Ge<sub>2</sub>SiAs<sub>2</sub>(201) surface (space group C2/m) by DFT-r2SCAN -> work function 5.11 eV
Rb2BaPb2UO9 (space group P-3c1) by DFT-HSE06 -> calculated least direct gap 2.05 eV, density 7.88 g/cm³, energy above competing phases 48 meV/atom
ScIrSeS<sub>2</sub> (space group Pnma) by HSE06+D3 -> net magnetic moment 0.00 μB per atom
SrCaZr<sub>2</sub>O<sub>6</sub> (space group Pmc2<sub>1</sub>) by DFT-r2SCAN -> formation energy -3.58 eV per atom
U4MoCr (space group P6/mmm) by DFT (LDA) -> bulk modulus 213 GPa
ReOs<sub>2</sub>Al<sub>3</sub>Ge<sub>2</sub> (space group P4/mmm) by DFT-r2SCAN -> net magnetic moment 0.00 μB per atom
orthorhombic barium metasilicate by DFT-r2SCAN -> shear modulus 31 GPa, Young's modulus 80 GPa
sperrylite (platinum diarsenide), temperature: 600, bands: hse06, doping: 21 by Boltzmann transport at a constant relaxation time (r2SCAN's bands fitted to HSE06's, with spin-orbit coupling) -> Seebeck coefficient with 10²¹ electrons per cm³ at 600 K from the bands alone -79 μV/K, conductivity mass with 10²¹ electrons per cm³ at 600 K 0.46 mₑ, complexity factor with 10²¹ electrons per cm³ at 600 K 5.2, peak power factor with electrons at 600 K for 10 fs 27.6 μW/(cm K²), peak power factor with electrons at 600 K for 10 fs along the best axis 27.6 μW/(cm K²), ratio of the best axis's peak power factor with electrons at 600 K to the worst axis's at that doping 1.0
TlErSe<sub>2</sub> (space group R-3m) by r2SCAN+rVV10 (remark: 4f levels left out) -> calculated band gap 1.38 eV
TaVO<sub>5</sub> (space group Pnma) by r2SCAN+D4 -> density 4.52 g/cm³, energy above competing phases -25 meV/atom
Ti<sub>4</sub>AlSiN<sub>2</sub> (space group Pmmn), pair: Al Si by a learned potential, in random cells that it relaxed and DFT didn't -> ordering energy by a learned potential, in cells that it relaxed and DFT didn't 1 meV per atom
Zr<sub>2</sub>TiS<sub>3</sub>Br<sub>3</sub> (space group Pmmn) by r2SCAN+rVV10 -> volume 23.5 Å³ per atom